w-AlN:In with In at 8.33% of cation sites, (0001)-oriented film at +2% epitaxial strain, biaxial, one Al<sub>44</sub>In<sub>4</sub>N<sub>48</sub> special quasirandom structure, uniform switching through the hexagonal layered (h-BN-type) phase by r2SCAN (remark: the same calculation in r2SCAN+rVV10 missed its lab check; real films switch at far lower fields) => intrinsic coercive field from the path's steepest slope (forward) 31.8 MV/cm, intrinsic coercive field from the path's steepest slope (backward) 31.8 MV/cm
polar orthorhombic (Pca21) Hf0.5Zr0.5O2, stress-free, one quasi-random Hf16Zr16O64 cell, uniform polarization reversal through the tetragonal structure by r2SCAN+rVV10 (remark: this method missed its lab check; real films switch at far lower fields) => intrinsic coercive field from the path's steepest slope (forward) 14.9 MV/cm, intrinsic coercive field from the path's steepest slope (backward) 15.0 MV/cm
polar orthorhombic (Pca21) ZrO2 with Mg on 3.12% of the cation sites and compensating vacancies on 1.56% of the O sites, (111) film at -1% biaxial strain, one quasi-random Zr31MgO63 cell, uniform polarization reversal with oxygen crossing the cation planes, through Pbcm by LDA (remark: the same calculation in r2SCAN+rVV10 missed its lab check; real films switch at far lower fields) => intrinsic coercive field from the path's steepest slope (forward) 14.3 MV/cm, intrinsic coercive field from the path's steepest slope (backward) 14.1 MV/cm
polar Pca2₁ phase of ZrO<sub>2</sub> with 18.8 cat.% Sn, σ = 0, Zr<sub>26</sub>Sn<sub>6</sub>O<sub>64</sub> SQS (one configuration), homogeneous P reversal through Pbcm, O anions traversing the metal planes by LDA (remark: the same calculation in r2SCAN+rVV10 missed its lab check; real films switch at far lower fields) => intrinsic coercive field from the path's steepest slope (forward) 13.6 MV/cm, intrinsic coercive field from the path's steepest slope (backward) 13.7 MV/cm
cation-deficient wurtzite Al<sub>0.67</sub>Sc<sub>0.33</sub>N with 2.08% of cation sites vacant to compensate Ti on 6.25% of cation sites, zero stress, one Al<sub>28</sub>Sc<sub>16</sub>Ti<sub>3</sub>N<sub>48</sub> SQS supercell, coherent switching path through the planar layered-hexagonal structure by PBEsol (remark: the same calculation in r2SCAN+rVV10 missed its lab check; real films switch at far lower fields) => intrinsic coercive field from the path's steepest slope (forward) 3.7 MV/cm, intrinsic coercive field from the path's steepest slope (backward) 2.9 MV/cm
HfO<sub>2</sub>:(In,Ta) in the polar Pca2₁ phase, on 6.25% and 6.25% of cation sites respectively, stress-free, single Hf<sub>28</sub>In<sub>2</sub>Ta<sub>2</sub>O<sub>64</sub> special quasirandom structure, collective polarization reversal through the nonpolar tetragonal intermediate by r2SCAN (remark: the same calculation in r2SCAN+rVV10 missed its lab check; real films switch at far lower fields) => intrinsic coercive field from the path's steepest slope (forward) 17.2 MV/cm, intrinsic coercive field from the path's steepest slope (backward) 17.4 MV/cm
Y-doped polar orthorhombic Hf<sub>0.5</sub>Zr<sub>0.5</sub>O<sub>2</sub> (Pca2₁) with Y on 6.25% of cation sites and charge-compensating vacancies on 1.56% of O sites, (001) epitaxial film, biaxial strain of -2%, alloy modelled by one Hf<sub>15</sub>Zr<sub>15</sub>Y<sub>2</sub>O<sub>63</sub> SQS, spatially uniform switching via a tetragonal structure by LDA (remark: the same calculation in r2SCAN+rVV10 missed its lab check; real films switch at far lower fields) => intrinsic coercive field from the path's steepest slope (forward) 8.6 MV/cm, intrinsic coercive field from the path's steepest slope (backward) 7.8 MV/cm
Mg-doped polar orthorhombic HfO<sub>2</sub> (Pca2₁) with Mg on 3.12% of cation sites and charge-compensating vacancies on 1.56% of O sites, (111) epitaxial film, biaxial strain of -1%, alloy modelled by one Hf<sub>31</sub>MgO<sub>63</sub> SQS, spatially uniform switching by oxygen transit through the metal planes, via Pbcm by r2SCAN (remark: the same calculation in r2SCAN+rVV10 missed its lab check; real films switch at far lower fields) => intrinsic coercive field from the path's steepest slope (forward) 18.0 MV/cm, intrinsic coercive field from the path's steepest slope (backward) 18.1 MV/cm
polar orthorhombic (Pca21) ZrO2 with Gd on 6.25% of the cation sites and Ta on 6.25% of the cation sites, stress-free, one quasi-random Zr28Gd2Ta2O64 cell, uniform polarization reversal with oxygen crossing the cation planes, through Pbcm by PBEsol (remark: the same calculation in r2SCAN+rVV10 missed its lab check; real films switch at far lower fields) => intrinsic coercive field from the path's steepest slope (forward) 14.5 MV/cm, intrinsic coercive field from the path's steepest slope (backward) 14.7 MV/cm
Mn-doped polar orthorhombic HfO<sub>2</sub> (Pca2₁) with Mn on 6.25% of cation sites and charge-compensating vacancies on 3.12% of O sites, stress-free cell, one SQS of composition Hf<sub>30</sub>Mn<sub>2</sub>O<sub>62</sub>, uniform +P to -P reversal, polar ↔ spacer layers by LDA (remark: the same calculation in r2SCAN+rVV10 missed its lab check; real films switch at far lower fields) => intrinsic coercive field from the path's steepest slope (forward) 13.7 MV/cm, intrinsic coercive field from the path's steepest slope (backward) 8.7 MV/cm
polar o-phase HfO<sub>2</sub> with Zr on 75% of cation sites, the dopants occupying neighbouring cation planes one after another, perpendicular to the Pca2_1 c axis, zero stress, Zr<sub>24</sub>Hf<sub>8</sub>O<sub>64</sub> supercell, homogeneous switching via Pbcm with O atoms crossing the cation planes by r2SCAN (remark: the same calculation in r2SCAN+rVV10 missed its lab check; real films switch at far lower fields) => intrinsic coercive field from the path's steepest slope (forward) 15.5 MV/cm, intrinsic coercive field from the path's steepest slope (backward) 15.5 MV/cm
wurtzite Al0.75Sc0.25N with B on 8.33% of the cation sites, stress-free, one quasi-random Al32Sc12B4N48 cell, uniform polarization reversal through the layered hexagonal structure by LDA (remark: the same calculation in r2SCAN+rVV10 missed its lab check; real films switch at far lower fields) => intrinsic coercive field from the path's steepest slope (forward) 18.0 MV/cm, intrinsic coercive field from the path's steepest slope (backward) 20.6 MV/cm
cation-deficient wurtzite Zn<sub>0.67</sub>Mg<sub>0.33</sub>O with 2.08% of cation sites vacant to compensate Ti on 2.08% of cation sites, zero stress, one Zn<sub>30</sub>Mg<sub>16</sub>TiO<sub>48</sub> SQS supercell, coherent switching path through the planar layered-hexagonal structure by r2SCAN (remark: the same calculation in r2SCAN+rVV10 missed its lab check; real films switch at far lower fields) => intrinsic coercive field from the path's steepest slope (forward) 10.2 MV/cm, intrinsic coercive field from the path's steepest slope (backward) 6.2 MV/cm
Al-doped polar orthorhombic ZrO<sub>2</sub> (Pca2₁) with Al on 6.25% of cation sites and charge-compensating vacancies on 1.56% of O sites, (111) epitaxial film, biaxial strain of +2%, alloy modelled by one Zr<sub>30</sub>Al<sub>2</sub>O<sub>63</sub> SQS, spatially uniform switching by oxygen transit through the metal planes, via Pbcm by r2SCAN+rVV10 (remark: this method missed its lab check; the polar phase is strongly distorted; real films switch at far lower fields) => intrinsic coercive field from the path's steepest slope (forward) 12.9 MV/cm, intrinsic coercive field from the path's steepest slope (backward) 15.0 MV/cm
wurtzite GaN with substitutional Zn on 12.5% of cations, charge-compensated by N vacancies on 4.17% of the N sublattice, zero stress, one Ga<sub>42</sub>Zn<sub>6</sub>N<sub>46</sub> SQS supercell, coherent switching path through the planar layered-hexagonal structure by LDA (remark: the same calculation in r2SCAN+rVV10 missed its lab check; real films switch at far lower fields) => intrinsic coercive field from the path's steepest slope (forward) 42.2 MV/cm, intrinsic coercive field from the path's steepest slope (backward) 40.2 MV/cm
Zn-Ti co-doped wurtzite Al<sub>0.67</sub>Sc<sub>0.33</sub>N with 4.17% Zn and 4.17% Ti on the cation sites, zero stress, one Al<sub>28</sub>Sc<sub>16</sub>Ti<sub>2</sub>Zn<sub>2</sub>N<sub>48</sub> SQS supercell, coherent switching path through the planar layered-hexagonal structure by LDA (remark: the same calculation in r2SCAN+rVV10 missed its lab check; probably an upper bound; real films switch at far lower fields) => intrinsic coercive field from the path's steepest slope (forward) 5.4 MV/cm, intrinsic coercive field from the path's steepest slope (backward) 4.4 MV/cm
Zn-Hf co-doped wurtzite AlN with 12.5% Zn and 12.5% Hf on the cation sites, zero stress, one Al<sub>36</sub>Zn<sub>6</sub>Hf<sub>6</sub>N<sub>48</sub> SQS supercell, coherent switching path through the planar layered-hexagonal structure by PBEsol (remark: the same calculation in r2SCAN+rVV10 missed its lab check; real films switch at far lower fields) => intrinsic coercive field from the path's steepest slope (forward) 17.8 MV/cm, intrinsic coercive field from the path's steepest slope (backward) 18.3 MV/cm
o-HfO<sub>2</sub> (Pca2₁, polar), (101) film, biaxial strain ε = -2%, uniform switching, oxygen passing through the cation planes via the Pbcm structure by PBEsol (remark: the same calculation in r2SCAN+rVV10 missed its lab check; real films switch at far lower fields) => intrinsic coercive field from the path's steepest slope (forward) 16.2 MV/cm, intrinsic coercive field from the path's steepest slope (backward) 16.2 MV/cm
w-AlN:Lu with Lu at 8.33% of cation sites, (0001)-oriented film at +2% epitaxial strain, biaxial, one Al<sub>44</sub>Lu<sub>4</sub>N<sub>48</sub> special quasirandom structure, uniform switching through the hexagonal layered (h-BN-type) phase by r2SCAN (remark: the same calculation in r2SCAN+rVV10 missed its lab check; real films switch at far lower fields) => intrinsic coercive field from the path's steepest slope (forward) 27.4 MV/cm, intrinsic coercive field from the path's steepest slope (backward) 27.4 MV/cm
w-Al<sub>0.67</sub>Sc<sub>0.33</sub>N:Gd with Gd at 4.17% of cation sites, zero stress, one Al<sub>30</sub>Sc<sub>16</sub>Gd<sub>2</sub>N<sub>48</sub> SQS supercell, coherent switching path through the planar layered-hexagonal structure by LDA (remark: the same calculation in r2SCAN+rVV10 missed its lab check; real films switch at far lower fields) => intrinsic coercive field from the path's steepest slope (forward) 8.8 MV/cm, intrinsic coercive field from the path's steepest slope (backward) 9.5 MV/cm
w-Ga<sub>0.75</sub>Sc<sub>0.25</sub>N:B with B at 12.5% of cation sites, zero stress, one Ga<sub>30</sub>Sc<sub>12</sub>B<sub>6</sub>N<sub>48</sub> SQS supercell, coherent switching path through the planar layered-hexagonal structure by LDA (remark: the same calculation in r2SCAN+rVV10 missed its lab check; real films switch at far lower fields) => intrinsic coercive field from the path's steepest slope (forward) 24.9 MV/cm, intrinsic coercive field from the path's steepest slope (backward) 25.1 MV/cm
Pca2_1 HfO<sub>2</sub>:Si with 6.25% Si on the cation sublattice and 1.56% uncompensated O vacancies on the O sublattice, σ = 0, Hf<sub>30</sub>Si<sub>2</sub>O<sub>63</sub> SQS (one configuration), homogeneous P reversal through Pbcm, O anions traversing the metal planes by PBEsol (remark: the same calculation in r2SCAN+rVV10 missed its lab check; real films switch at far lower fields) => intrinsic coercive field from the path's steepest slope (forward) 22.3 MV/cm, intrinsic coercive field from the path's steepest slope (backward) 18.2 MV/cm
wurtzite Al0.67Sc0.33N with Ti on 2.08% of the cation sites and C on 2.08% of the anion sites, stress-free, one quasi-random Al31Sc16TiCN47 cell, uniform polarization reversal through the layered hexagonal structure by PBEsol (remark: the same calculation in r2SCAN+rVV10 missed its lab check; real films switch at far lower fields) => intrinsic coercive field from the path's steepest slope (forward) 8.3 MV/cm, intrinsic coercive field from the path's steepest slope (backward) 7.9 MV/cm
wurtzite GaN with Mg on 16.7% of the cation sites and Zr on 16.7% of the cation sites, stress-free, one quasi-random Ga32Mg8Zr8N48 cell, uniform polarization reversal through the layered hexagonal structure by PBEsol (remark: the same calculation in r2SCAN+rVV10 missed its lab check; real films switch at far lower fields) => intrinsic coercive field from the path's steepest slope (forward) 20.0 MV/cm, intrinsic coercive field from the path's steepest slope (backward) 20.7 MV/cm